Simulation summary

Q: What does r2SCAN+rVV10 give for Ba2CaTe3 [P-3m1, no. 164]?
A: The bulk/shear modulus ratio is 1.72, the compressional wave velocity is 3.55 km s⁻¹, the transverse wave speed c_T is 2.03 km s⁻¹, the mean acoustic wave velocity is 2.26 km s⁻¹, the Debye temperature θ_D is 198 K and the minimum lattice thermal conductivity κ_min is 0.37 W/(m K).

Q: What does DFT (r2SCAN) give for YNi4Cd [F-43m, no. 216] (remark: metallic, and in good metals electrons carry most of the heat)?
A: The bulk/shear modulus ratio is 2.16, the compressional wave velocity is 5.24 km s⁻¹, the transverse wave speed c_T is 2.80 km s⁻¹, the mean acoustic wave velocity is 3.13 km s⁻¹, the Debye temperature θ_D is 386 K and the minimum lattice thermal conductivity κ_min is 1.0 W/(m K).

Q: What does r2SCAN+U give for CaNi2O3(O2) [Pmmn, no. 59]?
A: The bulk/shear modulus ratio is 2.55, the compressional wave velocity is 6.28 km s⁻¹, the transverse wave speed c_T is 3.19 km s⁻¹, the mean acoustic wave velocity is 3.57 km s⁻¹, the Debye temperature θ_D is 454 K and the minimum lattice thermal conductivity κ_min is 1.3 W/(m K).

Q: What does DFT (r2SCAN) give for ZrCo2Al5 [I4/mmm, no. 139] (remark: metallic, and in good metals electrons carry most of the heat)?
A: The bulk/shear modulus ratio is 1.33, the compressional wave velocity is 7.29 km s⁻¹, the transverse wave speed c_T is 4.47 km s⁻¹, the mean acoustic wave velocity is 4.93 km s⁻¹, the Debye temperature θ_D is 605 K and the minimum lattice thermal conductivity κ_min is 1.5 W/(m K).

Task: estimate the DFT (r2SCAN) result for rock-salt tin monophosphide [Fm-3m, no. 225] (remark: metallic, and in good metals electrons carry most of the heat).
Answer: bulk/shear modulus ratio 1.66, compressional wave velocity 5.05 km s⁻¹, transverse wave speed c_T 2.92 km s⁻¹, mean acoustic wave velocity 3.24 km s⁻¹, Debye temperature θ_D 347 K and minimum lattice thermal conductivity κ_min 0.79 W/(m K)

Q: What does DFT (r2SCAN) give for Fe5Ni7 [C2/m] (remark: metallic, and in good metals electrons carry most of the heat)?
A: The bulk/shear modulus ratio is 2.90, the compressional wave velocity is 5.76 km s⁻¹, the transverse wave speed c_T is 2.80 km s⁻¹, the mean acoustic wave velocity is 3.14 km s⁻¹, the Debye temperature θ_D is 420 K and the minimum lattice thermal conductivity κ_min is 1.3 W/(m K).

Task: estimate the DFT (r2SCAN) result for Sr2PdAuGa4 [Amm2, no. 38] (remark: metallic, and in good metals electrons carry most of the heat).
Answer: bulk/shear modulus ratio 2.23, compressional wave velocity 3.52 km s⁻¹, transverse wave speed c_T 1.86 km s⁻¹, mean acoustic wave velocity 2.08 km s⁻¹, Debye temperature θ_D 221 K and minimum lattice thermal conductivity κ_min 0.51 W/(m K)

Q: What does DFT (r2SCAN) give for Y5Cr2C7 [Cmmm, no. 65] (remark: metallic, and in good metals electrons carry most of the heat)?
A: The bulk/shear modulus ratio is 1.68, the compressional wave velocity is 6.43 km s⁻¹, the transverse wave speed c_T is 3.71 km s⁻¹, the mean acoustic wave velocity is 4.12 km s⁻¹, the Debye temperature θ_D is 507 K and the minimum lattice thermal conductivity κ_min is 1.3 W/(m K).